Calculated properties

Q: What does r2SCAN give for niobium (Im-3m) (in tension along [111], other stresses relaxed)?
A: The transverse strain (along [1-10], at 10% tensile strain) is -3.9 %, the transverse strain (along [1-10], at 12.5% tensile strain) is -4.5 %, the transverse strain (along [1-10], at 15% tensile strain) is -5.0 %, the transverse strain (along [1-10], at 17.5% tensile strain) is -5.5 %, the transverse strain (along [1-10], at 20% tensile strain) is -6.0 % and the transverse strain (along [1-10], at 22.5% tensile strain) is -6.4 %.

Q: What does TASK give for the N_2O≡Si• dangling bond with added S, near the Si<sub>4</sub>O<sub>5</sub>N<sub>2</sub>/Si(001) interface (1.9 Å into the amorphous Si4O5N2 from interface 1) (remark: one site in one model; shallow levels aren't counted; a lower structure may be missing)?
A: The stable charge with the Fermi level at the VBM of Si is 0.00 e and the stable charge with the Fermi level at the CBM of Si is -1 e.

Q: What does RPBE//rev-vdW-DF2 give for Ir(CH<sub>2</sub>CHCH<sub>2</sub>)(CO)<sub>3</sub>(ads) → Ir(CO)<sub>3</sub>(ads) + CH<sub>2</sub>CHCH<sub>2</sub>(ads) on O-covered Ir(211), initial O coverage 7.7 atoms nm⁻² (1.82 nm² cell) (remark: an adsorbed state may be short-lived; it may split as it lands; the barrier may be too high, as the path starts above the reactants' lowest state; a lower path may have been missed; the reactant is unbound in this method, so this means little)?
A: The activation barrier from the adsorbed reactant is 1.38 eV.

Task: estimate the HSE06-D3(BJ)//r²SCAN+rVV10 with a ωB97M-V cluster correction result for the etch step (*Ge)2Ge(OH)2 + HF(g) → (*Ge)GeF(OH)2 + *GeH (HF breaking the Ge-Ge back bond; once the site has reacted with 1 H2O) on Ge(100)(2×1) with two H atoms per dimer (one on each Ge) (1.28 nm² cell) (remark: r2SCAN+rVV10 missed its lab check on barriers).
Answer: activation barrier (from the adsorbed state) 2.13 eV, transition-state energy (relative to the separated reactants) 1.60 eV and reverse barrier 1.79 eV

Q: What does rev-vdW-DF2 give for the band of the rock of NH2 bonded to Si (one mode per cell) at the reacting site after the step N-HfCl3* + N2H4 → N-HfCl2(NHNH2)* + HCl (earlier: HfCl4 binds at N-H and loses Cl as HCl) on β-Si<sub>3</sub>N<sub>4</sub>(0001) functionalized with NH<sub>2</sub> at 6.0/nm² and NH at 6.0/nm² (1.5 nm² cell) (remark: not checked against measurements; the product may have lower forms; less sure, as it couples to atoms that were held)?
A: The infrared intensity (per cell, field normal to the surface) is 8.1 km/mol.

Q: What does RPBE on r²SCAN geometries give for dissolved Mg in W2C (P-31m) (rich limits set by the pure elements or spontaneous vacancies, ignoring other compounds) (remark: not checked against measurements)?
A: The equilibrium activation energy of diffusion as an interstitial, from its most stable site (W-rich) is 6.66 eV and the equilibrium activation energy of diffusion as an interstitial, from its most stable site (C-rich) is 6.72 eV.

Task: estimate the ωB97M-V//ωB97X-D3(BJ) result for the gas-phase dissociation PH2(hmds)⁻ (in loosely held pieces) → PH(hmds) + H⁻ (hmds: bis(trimethylsilyl)amido) (remark: not checked against measurements; the ion is at best metastable).
Answer: dissociation energy at 0 K 1.99 eV

Task: estimate the HSE06 result for a Zn substitutional on Hf in HZO (Pc) (polar orthorhombic phase, Hf and Zr in alternate (001) planes, charge -1, spin 1/2, about C1 symmetry, nucleus: O with 1 Hf at 2.00 Å, 1 Zr at 2.09 Å and 1 Zn at 2.16 Å, 2.68 Å from the atom with the most spin) (remark: this charge is never the stable one; the sign means little, as η is near 1).
Answer: quadrupole coupling eQVzz/h of ¹⁷O -1.26 MHz and field-gradient asymmetry η 0.91

Q: What does HSE06 ΔSCF on r²SCAN+rVV10 geometries give for an O atom (in CO; bonded to C; accepting an H bond from N) of reacted CO (turned into CH2NO (with NH2 from the slab, on Ga)) on GaN(10-10), with one NH2 on each top Ga and one H on each top N (coverage 1.01 per nm²) (remark: not checked against measurements; other products may be lower)?
A: The core-level O 1s binding-energy shift (relative to O bonded to C in gaseous CO) is -7.25 eV.

Task: estimate the rev-vdW-DF2 result for the band of the bend of OH bonded to Si (mixed with the Si-O stretch of OH bonded to Si; motion of the slab's own bonds; one mode per cell) at the reacting site before the step O-H* + Ru(EtCp)(dmpd) → O-Ru(EtCp)* + Hdmpd (dmpd = 2,4-dimethylpentadienyl) on low-cristobalite SiO<sub>2</sub>(101) (single-silanol coverage: 4.9 nm⁻²) (1.6 nm² cell) (remark: such values missed their lab check in r2SCAN+rVV10).
Answer: harmonic wavenumber 976 cm-1

Q: What does DD-PBE0 on HSE06 geometries give for the Mg-Ge pair (Mg<sub>In</sub>–Ge<sub>In</sub>) in c-indium oxide (charge +1, spin 1/2, on the In site with 6 O at a mean 2.18 Å and the In site with 6 O at a mean 2.19 Å, about C1 symmetry, nucleus: In with 6 O at 2.16 to 2.32 Å, 2.32 Å from the atom with the most spin) (remark: a lower, rearranged state exists)?
A: The quadrupole coupling eQVzz/h of ¹¹⁵In is 176 MHz and the net spin on the atom (in its Voronoi cell) is -0.005 electrons.

Task: estimate the PBEsol on HSE06 geometries result for a Tc substitutional on Al in aluminum nitride (charge -1, spin 5/2, about C3v symmetry, nucleus: Tc with 4 N at 2.14 to 2.15 Å, part of the defect and with the most spin) (remark: transition-metal guests' couplings missed their lab check; the orbital term is left out, and may be large).
Answer: isotropic ⁹⁹Tc hyperfine coupling a -153 MHz and axial ⁹⁹Tc hyperfine coupling b (A∥ = a + 2b) -0.03 MHz

Task: estimate the r²SCAN ΔSCF result for a Ga atom (neighbours O at 1.83, 1.86 and 1.87 Å; H at 1.63 Å; nearest metal Ga at 3.09 Å; 1.63 Å from the defect) at interstitial H (charge -1; as H on metal; nearest metals Ga at 1.6 Å, Ga at 1.8 Å, Ga at 3.3 Å, Ga at 3.3 Å and Ga at 3.4 Å) in amorphous Ga2O3 (remark: not checked against measurements; a learned potential made the glass; usually not the lowest form at this charge; without the cell's charged background, about 0.2 eV higher per unit of positive charge).
Answer: core-level Ga 2p binding-energy shift (relative to its element's mean in the defect-free film) 0.01 eV

Q: What does r2SCAN give for SiGe (space group F-43m) doped with 7.3×10²⁰ cm⁻³ Cd occupying 3.12% of the Si sublattice (ordered alloy, periodic array of neutral dopants, at the undoped r2SCAN lattice) (remark: not checked against measurements)?
A: The mean linear lattice strain if the cell were freed is 0.254 %, the linear lattice strain per dopant density is 3.46 Å³ and the calculated change in the band gap from the dopants' lattice strain alone is 0.012 eV.

Q: What does r²SCAN on r²SCAN+rVV10 geometries give for intact adsorbed BCl3 on clean amorphous Al<sub>2</sub>O<sub>3</sub> (coverage 0.90 per nm²) (remark: one small patch, and a learned potential made the glass; at best metastable, as a reacted form is lower; a bond of the surface opens)?
A: The shift of the vacuum level by the adsorbate (relative to the adsorbate-free surface) is 0.32 eV.

Task: estimate the r²SCAN ΔSCF result for an O atom (neighbours In at 2.10 Å (which has 5 O), In at 2.15 Å (5 O), In at 2.18 Å (4 O); 2.34 Å from the defect) at an O vacancy with one H 3.6 Å away (charge -1; as H on metal; the missing O was bonded to 2 In, 1 Ga and 1 Zn; the metals nearest to the vacant site are Zn at 1.8 Å, In at 1.8 Å, Zn at 2.5 Å, In at 2.7 Å and In at 3.5 Å) in a-InGaZnO (In:Ga:Zn = 4:1:1) (remark: not checked against measurements; a learned potential made the glass; it may ionize in a larger cell; metals trap two of the electrons, and in HSE06 such forms are almost never as stable as charge +1; without the cell's charged background, about 0.2 eV higher per unit of positive charge).
Answer: core-level O 1s binding-energy shift (relative to its element's mean in the defect-free film) -0.96 eV

Task: estimate the harmonic transition-state theory on RPBE//rev-vdW-DF2 result for the reaction CH<sub>3</sub>OH* + Cl* → CH<sub>3</sub>O* + HCl* on Ru(0001) precovered with 5.9 Cl per nm² (1.02 nm² cell) (remark: the saddle has no imaginary mode on a rigid slab; the barrier may be too low, as DFT didn't follow the whole path; DFT didn't follow the whole path; the saddle is mainly another motion than the bond's breaking).
Answer: log10 of the forward rate constant in s⁻¹ (200 °C, per site at unit coverages) -3.9, log10 of the forward rate constant in s⁻¹ (300 °C, per site at unit coverages) -1.1, log10 of the forward rate constant in s⁻¹ (400 °C, per site at unit coverages) 0.9 and log10 of the backward rate constant in s⁻¹ (300 °C, per site at unit coverages) 7.7

Task: estimate the PBEsol result for the band of the symmetric Hf-O stretch of OH bonded to two Hf (one mode per cell) at the reacting site after the step O-H* + MoOCl4 → O-MoOCl3* + HCl on hydroxylated (-111) surface of monoclinic HfO<sub>2</sub> with 2.3 terminal OH/nm² and 2.3 bridging OH/nm² (1.3 nm² cell) (remark: other bonds also changed, which the equation doesn't show; the product may have lower forms).
Answer: mean length of the stretching bonds 2.116 Å

Task: estimate the PBEsol ΔSCF on r²SCAN+rVV10 geometries result for an N atom (in N2, which has no bond to the surface; bonded to N; one of 2 alike) of reacted N2O (split into N2 (with no bond to the surface) and O (on Si)) on Si<sub>0.5</sub>Ge<sub>0.5</sub>(100)-(2×1):Cl with one Cl per dimer atom (coverage 0.82 per nm²) (remark: one random arrangement of the alloy; other products may be lower; less sure, as electrons probably drifted into a level that the hole pulls down; a charge-transfer final state, so the main line may lie higher).
Answer: core-level N 1s binding energy (from the vacuum level of the adsorbate-free surface, calibrated to one measured line) 406.80 eV

Q: What does RPBE//r²SCAN+rVV10 give for the reaction 1/2 Cl2(g) → Cl(surface) on Ta(110) surface carrying 3.3 adsorbed chlorine atoms per nm², with no termination before adsorption (0.92 nm² cell) (remark: r2SCAN+rVV10 missed its lab check)?
A: The mean reaction energy (from zero up to this coverage) is -2.97 eV and the mean reaction energy (from 1.1 per nm² up to this coverage) is -3.00 eV.

Task: estimate the r²SCAN-D4//ωB97X-D3(BJ) result for the gas-phase dissociation La(NH2)(NMe2)2 → La(NMe2)2 + NH2 (remark: not checked against measurements).
Answer: bond dissociation energy at 0 K 3.77 eV

Task: estimate the r2SCAN result for a Zr atom (bonded to 6 O at 2.07 to 2.33 Å and 1 N at 2.35 Å; bonded to the added N; 3.0 Å into the monoclinic ZrO2(010) from the electrode's outer plane) at N on O's site (0.7 Å outside the electrode's outer plane) in a stack of m-phase ZrO<sub>2</sub>(010) film between TiN(001) contacts with 5.5 added oxygen atoms per square nanometer (remark: one small model of the interface; includes a wider rearrangement of the stack; atoms move off their sites).
Answer: Bader charge of Zr (ground state) 2.64 e and gain of electrons on the atom with a core hole (in the bands within about 1 eV of the Fermi level) 0.55

Task: estimate the PBE0-D3(BJ)//ωB97X-D3(BJ) result for the gas-phase dissociative ionization e⁻ + NbO(OH)(OiPr)2 → Nb(OH)(OiPr)2 + O⁺ + 2 e⁻ (remark: not checked against measurements; a ground state's spin is unsure).
Answer: thermochemical threshold energy at 0 K 21.57 eV

Q: What does transition-state theory with Eckart tunneling on CCSD(T)//ωB97X-D3(BJ) give for the protonolysis reaction AlH(CH<sub>3</sub>)(NH<sub>2</sub>)(g) + NH<sub>3</sub>(g) → AlH(NH<sub>2</sub>)<sub>2</sub>(g) + CH<sub>4</sub>(g) (remark: the same calculation in ωB97M-V missed its lab check on rates)?
A: The log10 of the rate constant in cm³ molecule⁻¹ s⁻¹ (100 °C, high-pressure limit) is -19.0, the log10 of the rate constant in cm³ molecule⁻¹ s⁻¹ (200 °C, high-pressure limit) is -17.8, the log10 of the rate constant in cm³ molecule⁻¹ s⁻¹ (300 °C, high-pressure limit) is -17.0 and the log10 of the rate constant in cm³ molecule⁻¹ s⁻¹ (400 °C, high-pressure limit) is -16.3.

Q: What does optB88-vdW//rev-vdW-DF2 give for AlI<sub>3</sub>(ad) → AlI<sub>2</sub>(ad) + I(ad) on Al/Co-terminated CoAl(110) precovered with PF<sub>3</sub> at 3.3 × 10¹⁴ cm⁻² (0.91 nm² cell) (remark: the same calculation in rev-vdW-DF2 missed its lab check on clean surfaces' barriers; an adsorbed state may be short-lived; the layer rearranges into a higher form than its reference, and a lower one may exist)?
A: The activation barrier from the adsorbed reactant is 0.35 eV.

Task: estimate the B3LYP-D4/C-PCM result for TS1 in water for H<sub>3</sub>PO<sub>4</sub>, accompanied by H<sub>3</sub>O⁺, cleaving the Si-N bond of Si(NHSiH<sub>3</sub>)(OH)<sub>2</sub>-NHSiH<sub>3</sub> (cluster model for silicon nitride) (3 further explicit waters, etchant at 1 mol/L, its parts already together, associative path; at this point: Si-O forms).
Answer: Si-N distance (bond to the leaving group) 1.701 Å, magnitude of the imaginary frequency 74 cm-1, Si-O distance (forming bond) 2.373 Å and angle between the forming bond and the bond to the leaving group 80 degrees

Q: What does G0W0@ωB97X-D3(BJ)//ωB97X-D3(BJ) give for gaseous NbF5(OMe2) (name: (dimethyl ether)pentafluoroniobium) (remark: not checked against measurements)?
A: The binding energy of occupied level 7 (counted from the highest, with levels of like energy grouped) is 15.0 eV, the binding energy of occupied level 8 (counted from the highest, with levels of like energy grouped) is 15.3 eV, the binding energy of occupied level 9 (counted from the highest, with levels of like energy grouped) is 15.5 eV, the binding energy of occupied level 10 (counted from the highest, with levels of like energy grouped) is 16.1 eV, the binding energy of occupied level 11 (counted from the highest, with levels of like energy grouped) is 16.5 eV and the binding energy of occupied level 12 (counted from the highest, with levels of like energy grouped) is 17.0 eV.

Q: What does r2SCAN give for the H-vacancy pair (H<sub>i</sub>–Vac<sub>La</sub>) in A-lanthanum oxide (charge -2, C1 but nearly Cs symmetry, local vibrational mode: the 3rd highest of 3, a bend or wag of H across its bond to O) (remark: its lab check passed, but had no case like this; may lie within the host's longitudinal optical band)?
A: The harmonic wavenumber is 558 cm-1.

Q: What does harmonic transition-state theory on RPBE//rev-vdW-DF2 give for H transfer from adsorbed SiH<sub>2</sub>Cl<sub>2</sub> to the surface, leaving adsorbed SiHCl<sub>2</sub>, on Si-terminated C54-TiSi<sub>2</sub>(111) already bearing 1.7 C<sub>6</sub>H<sub>6</sub> per square nanometer (1.82 nm² cell)?
A: The log10 of the backward rate constant in s⁻¹ (300 °C, per site at unit coverages) is 7.9 and the log10 of the reaction probability per collision from the gas (300 °C, if the layer doesn't block it) is -6.0.

Task: estimate the optB88-vdW//rev-vdW-DF2 result for the reaction C2H5* → C2H4* + H* on Al-terminated Al3Ta(110) precovered with 4.3 C2H5 per nm² (1.4 nm² cell) (remark: not checked against measurements).
Answer: reaction energy (each species adsorbed separately) 0.37 eV

Task: estimate the RPBE//rev-vdW-DF2 result for the reaction WBr5(g) + 5/4 SiH4(g) → W(s) + 5/4 SiBr4(g) + 5/2 H2(g) (remark: this method missed its lab check, putting depositions too far uphill).
Answer: electronic reaction energy -2.53 eV, reaction free energy with each gas at 1 bar (200 °C) -3.25 eV, reaction free energy with each gas at 1 bar (300 °C) -3.38 eV and reaction free energy with each gas at 1 bar (400 °C) -3.52 eV

Task: estimate the HSE06 on r²SCAN geometries result for interstitially incorporated Sn in amorphous Ta<sub>3</sub>N<sub>5</sub> (charge +4, mean over cells) (remark: not checked against measurements; a learned potential made the glass).
Answer: barrier to migrate 10 Å from its lowest site 5.20 eV